First-principles data

Mn₅Ir [C2/m] by r²SCAN => mean Bader charge (Mn) 0.32 e, mean Bader charge (Ir) -1.62 e
RbK₂CrF₈ [P2/m] by r2SCAN+U => mean Bader charge (Rb) 0.94 e, mean Bader charge (K) 0.90 e, mean Bader charge (Cr) 2.32 e, mean Bader charge (F) -0.63 e
Ra₃CoN₃ [P6₃/m] by r²SCAN => mean Bader charge (Ra) 1.28 e, mean Bader charge (Co) 0.80 e, mean Bader charge (N) -1.52 e
KGeI₂Cl [P2₁/m] by r2SCAN+rVV10 => mean Bader charge (K) 0.85 e, mean Bader charge (Ge) 0.91 e, mean Bader charge (I) -0.55 e, mean Bader charge (Cl) -0.65 e
BaLuCo₄O₇ [Cc] by r2SCAN+U => mean Bader charge (Ba) 1.60 e, mean Bader charge (Lu) 2.22 e, mean Bader charge (Co) 1.36 e, mean Bader charge (O) -1.32 e
KTlTeF6 [P-31c] by r²SCAN => mean Bader charge (K) 0.91 e, mean Bader charge (Tl) 0.91 e, mean Bader charge (Te) 2.74 e, mean Bader charge (F) -0.76 e
Li₄Pd₃Si [R32] by r²SCAN => mean Bader charge (Li) 0.85 e, mean Bader charge (Pd) -1.33 e, mean Bader charge (Si) 0.59 e
Ca₂FePt₄Ge₃ [P4̄m2] by r²SCAN => mean Bader charge (Ca) 1.45 e, mean Bader charge (Fe) 0.65 e, mean Bader charge (Pt) -1.11 e, mean Bader charge (Ge) 0.30 e
Ni₃Cu₄Zn [C2/m] by r²SCAN => mean Bader charge (Ni) -0.10 e, mean Bader charge (Cu) 0.01 e, mean Bader charge (Zn) 0.27 e
Rb₃CrCl₇ [P4/mbm] by r2SCAN+U+rVV10 => mean Bader charge (Rb) 0.88 e, mean Bader charge (Cr) 1.71 e, mean Bader charge (Cl) -0.62 e
LaSc3(BO3)4 [C2/c] by r²SCAN => mean Bader charge (La) 2.27 e, mean Bader charge (Sc) 2.18 e, mean Bader charge (B) 2.42 e, mean Bader charge (O) -1.54 e
YBO₃ [Pnma] by r²SCAN => mean Bader charge (Y) 2.33 e, mean Bader charge (B) 2.42 e, mean Bader charge (O) -1.58 e